Computed values

| crystal | space group | method | result |
|---|---|---|---|
| CaVO(AsO<sub>4</sub>) | No. 4 | r2SCAN meta-GGA | band-gap shift per unit pressure -8.8 meV/GPa; calculated band-gap deformation potential dE_g/d ln V 0.69 eV; calculated direct band gap deformation potential ∂E<sub>g</sub>,dir/∂ln V 0.77 eV; log-log slope of magnetic moment versus volume 0.07; modulus of hydrostatic compression 78.2 GPa |
| SrSnF<sub>6</sub> | No. 225 | r2SCAN meta-GGA | band-gap shift per unit pressure 88.0 meV/GPa; calculated band-gap deformation potential dE_g/d ln V -4.56 eV; calculated direct band gap deformation potential ∂E<sub>g</sub>,dir/∂ln V -4.56 eV; modulus of hydrostatic compression 51.8 GPa |
| Tl<sub>2</sub>ReCl<sub>6</sub> | No. 225 | r2SCAN+rVV10 | band-gap shift per unit pressure -76.4 meV/GPa; calculated band-gap deformation potential dE_g/d ln V 1.87 eV; calculated direct band gap deformation potential ∂E<sub>g</sub>,dir/∂ln V 1.23 eV; log-log slope of magnetic moment versus volume 0.10; modulus of hydrostatic compression 24.5 GPa |
| MnAlF5 | Immm | r2SCAN+U | band-gap shift per unit pressure -16.7 meV/GPa; calculated band-gap deformation potential dE_g/d ln V 1.73 eV; calculated direct band gap deformation potential ∂E<sub>g</sub>,dir/∂ln V 1.67 eV; log-log slope of magnetic moment versus volume 0.04; modulus of hydrostatic compression 103 GPa |